With hybrid DFT (HSE06), we obtain for the (010) surface of CuCdGaS3 (Cm) (5.7 Å film) a computed Eg of 2.33 eV.
Calculations on Mg6S5Se (C2/m) with DFT (PBEsol) yield a K0 of 75 GPa.
Calculations on thallium triiodide(010) (Pnma) (12.4 Å slab) with hybrid DFT (HSE06) yield a ⟨dNN⟩ of 3.038 Å, a distance between the top and bottom atomic planes of the slab of 10.34 Å and a separation of the closest pair of atoms of 2.821 Å.
Calculations on Sn substituting for Ga (site 1 of 8) in Ga8P2As3Sb3 (Pm) (1 in 16) with PET-OMAD-S (machine-learned potential) yield a ΔE_sub of 0.65 eV.
With DFT (LDA), we obtain for Au7Ag5(010) (C2/m) (4.3 Å slab) a work function Φ of 5.10 eV.
With DFT (PBEsol), we obtain for ScFe4As2(100) (P42/mnm) (6.9 Å slab) a mean density of states in a window of roughly ±0.2 eV centred on EF of 0.855 states/eV per atom, a spin polarization near EF of 3.30 % and a largest atomic spin magnetic moment of 2.398 Bohr magnetons.
Calculations on TmC3O6H3 (R3m) with DFT (PBEsol) yield a unit-cell edge length a of 10.34 Å and a unit-cell parameter c of 3.900 Å.
Calculations on WCl4 (C2/m) with rev-vdW-DF2 (remark: doubtful: the gap is so narrow that the bands may be crossed or inverted) yield a computed Eg of 0.12 eV.
With DFT (r2SCAN), we obtain for MnHgSe2(11-20) (R-3m) (5.0 Å slab) a total magnetic moment per atom of 0.75 Bohr magnetons per atom.
With DFT (PBEsol), we obtain for a Ti substitutional on Zr (Ti_Zr) (site 2 of 3) in Zr3W3Al2C4 (P3m1) (1 of 12 replaced) a ΔE_sub of -0.04 eV.
Calculations on SrBeSbH (P3m1) with DFT (LDA) yield an electron band mass of 0.57 mₑ.
Calculations on Tl3OAt(11-20) (P63/mmc) (10.8 Å slab) with PET-MAD-S 1.6 (machine-learned potential) yield a surface energy of 0.13 J/m2.